Computed values

Formula & Symmetry & Case & Method & Result \\
\hline
Rh & Fm-3m & under a constant hydrostatic pressure of 8 GPa, in shear on (111) along [11-2], other stresses relaxed, stress and strain counted from the hydrostatic state & DFT (r2SCAN) & true shear stress τ at γ = 1.4% 2.16 GPa; true shear stress τ at γ = 3.5% 5.19 GPa; true shear stress τ at γ = 7% 9.44 GPa; true shear stress τ at γ = 10.5% 12.4 GPa; true shear stress τ at γ = 12.2% 13.3 GPa; true shear stress τ at γ = 14% 13.6 GPa \\
Si & Fd-3m & ordered alloy with As on 1 of 32 Si sites, neutral Si31As cell of symmetry I-43m, in shear on (111) along [11-2], other stresses relaxed & RPBE & true shear stress τ at γ = 1.4% 0.54 GPa; true shear stress τ at γ = 3.5% 1.36 GPa; true shear stress τ at γ = 7% 2.47 GPa; true shear stress τ at γ = 10.5% 3.65 GPa; true shear stress τ at γ = 14% 4.89 GPa; true shear stress τ at γ = 17.5% 5.96 GPa \\